First-principles data

amorphous In2O3 (a-In2O3), In atom (bonded to 5 O at 2.04 to 2.19 Å), defect-free quenched configuration #7 by LAK on r2SCAN geometries (remark: such values missed their lab check, which had only other elements; a learned potential made the glass) -> ¹¹⁵In NQCC (C_Q) 174 MHz
amorphous In-Zn-O with In:Zn = 2:1, In atom (bonded to 5 O and 1 H; to 4 O without the defect; 1.89 Å from the defect) at an O vacancy holding two H (charge 0; as two H on metals; the missing O was bonded to 2 In and 2 Zn; nearest metals Zn at 2.1 Å, In at 2.3 Å, In at 2.5 Å, In at 3.0 Å and Zn at 3.3 Å) by r2SCAN meta-GGA (remark: such values missed their lab check, which had only other elements; a learned potential made the glass; includes a lasting rearrangement of the glass) -> ¹¹⁵In NQCC (C_Q) -176 MHz, quadrupolar asymmetry parameter η_Q 0.78